- FrK2AgAu2Sb2 [C2/m]: r²SCAN absorption edge at α = 10 μm⁻¹ 1.835 eV, spectral reflectance at 589 nm 39.79 %, index of refraction at 589 nm 4.039, extinction coefficient at 589 nm 1.200, index of refraction at 193 nm 1.248, extinction coefficient at 193 nm 1.267
- α-tin(II) selenide [Pnma], shear strain of +3.6% between the [100] and [010] directions: rev-vdW-DF2 absorption edge at α = 10 μm⁻¹ 1.257 eV, spectral reflectance at 589 nm 52.89 %, index of refraction at 589 nm 4.928, extinction coefficient at 589 nm 2.588, index of refraction at 193 nm 0.919, extinction coefficient at 193 nm 1.853; vs expt.: unstrained SnSe (Pnma): refractive index 3.8 (at 589 nm)
- AgAlS2 (silver aluminum disulfide) [Amm2], with the lattice vectors of AgAlSe2: PBEsol absorption edge at α = 10 μm⁻¹ 2.677 eV
- Cu2MoSe4 [I-42m], +2.4% shear strain between [100] and [001]: rev-vdW-DF2 absorption edge at α = 10 μm⁻¹ 1.446 eV, spectral reflectance at 589 nm 40.03 %, index of refraction at 589 nm 3.784, extinction coefficient at 589 nm 1.535, index of refraction at 193 nm 2.125, extinction coefficient at 193 nm 1.446
- As4SnS8 [F-43m], at p = 4.5 GPa: HSE06 absorption edge at α = 10 μm⁻¹ 2.204 eV, spectral reflectance at 589 nm 38.43 %, index of refraction at 589 nm 4.248, extinction coefficient at 589 nm 0.240, index of refraction at 193 nm 1.503, extinction coefficient at 193 nm 2.295
- SiAsS3 [C2/m]: TPSS absorption edge at α = 10 μm⁻¹ 2.347 eV, spectral reflectance at 589 nm 34.12 %, index of refraction at 589 nm 3.807, extinction coefficient at 589 nm 0.094, index of refraction at 193 nm 1.624, extinction coefficient at 193 nm 1.777
- CdSc2SnO6 [R3], ε_[0001] = -0.5%, uniaxial: PBEsol absorption edge at α = 10 μm⁻¹ 3.857 eV, spectral reflectance at 589 nm 15.58 %, index of refraction at 589 nm 2.304, extinction coefficient at 589 nm 0.000, index of refraction at 193 nm 2.013, extinction coefficient at 193 nm 1.388
- BaCaAl4O8 [Pm], (100) in-plane biaxial strain of -2.25%: r²SCAN absorption edge at α = 10 μm⁻¹ 5.990 eV, spectral reflectance at 589 nm 8.446 %, index of refraction at 589 nm 1.819, extinction coefficient at 589 nm 0.000, index of refraction at 193 nm 2.143, extinction coefficient at 193 nm 0.256